First-principles data

r2SCAN+rVV10 predicts that As1 Bi5 Sr8 (I-4, No. 82) has a N(EF) including spin-orbit coupling of 0.37 per eV per atom.
r2SCAN gives La3RhO7 (Cmcm) a calculated band gap Eg of 0.1 eV.
r2SCAN gives Al4 Ni13 Y6 (Im-3m, No. 229) a real part of the dielectric constant at a wavelength of 633 nm of -7.9 and an optical dielectric constant (imaginary part, 633 nm) of 23.
r2SCAN gives Ca8Y (I4/mmm) a C11 of 38.1 GPa, a C12 of 3.2 GPa, a C13 of 18.1 GPa, a C33 of 23.5 GPa, a C44 of 16.9 GPa and a C66 of 4.1 GPa.
r2SCAN predicts that C4 Hf8 N1 (R-3m, No. 166) has a N(EF) including spin-orbit coupling of 0.42 per eV per atom and a cohesive energy with SOC of 7.40 eV/atom.
r2SCAN predicts that Ba3YRu2O9 (P-3m1) has a mean combined spin moment of each Ru atom and the polarization it induces of 2.49 μB.
r2SCAN predicts that SrAuAl (P213) has a volume-normalised absorption cross-section of a small spherical particle in water over 400–700 nm of 24 μm²/μm³ and a volume-normalised absorption cross-section of a small spherical particle in water over 700–1350 nm of 4.8 μm²/μm³.
HSE06 gives Ge2 O6 Ti1 (C2/c, No. 15) a calculated band gap Eg of 5.1 eV.